Computed values

When EuSrCl₂F₂ (P4mm, tetragonal) is calculated with HSE06, the computed band gap is 3.36 eV.
We ran r2SCAN+U shifted to the HSE06 gap on CoCuSrF₆ (C2, monoclinic) and found that its onset of direct absorption at 1 per μm is 3.56 eV, its computed onset above band gap is 0.03 eV, its onset of direct absorption at 10 per μm is 7.10 eV, its direct absorption at 589 nm is 0.00 per μm and its efficiency of an ideal solar cell 0.5 μm thick by direct absorption is 0.6 %.
We ran r²SCAN on Al₈Ga₂V (C2/m, monoclinic) and found that its states at the Fermi level per eV per atom of its element (V 3d) is 1.01, its states at the Fermi level per eV per atom of its element (Ga 4s) is 0.12, its states at the Fermi level per eV per atom of its element (Ga 4p) is 0.23 and its states at the Fermi level per eV per atom of its element (Al 3p) is 0.19.
When Pd₄Mg₄Y₃ (Immm, orthorhombic) is calculated with r²SCAN, the interband ε2 (0.5 eV) is 106, the interband ε2 (0.75 eV) is 66, the interband ε2 (1 eV) is 41, the interband ε2 (1.25 eV) is 28, the interband ε2 (1.5 eV) is 23 and the interband ε2 (2 eV) is 11.
We ran r²SCAN on MnPd14Ge (Amm2) and found that its energy of formation is -0.16 eV/atom.
We ran HSE06 on PtCs₂F₅ (P4/mmm, tetragonal) and found that its sizes of the largest moments within atomic spheres (Pt) is 0.46 μB.
When gamma-calcium metaphosphate (Cc, monoclinic) is calculated with r²SCAN, the energy of formation is -2.72 eV/atom. Experiment gives CaP2O6 (amorphous) a formation enthalpy of -2.828 eV/atom (298 K, glassy).
We ran r2SCAN+rVV10 on Y6GeAs2Te3 (C2/m) and found that its width of hyperbolic range is 0.18 eV and its mean interband ε2 from 800 to 2500 nm is 1.1.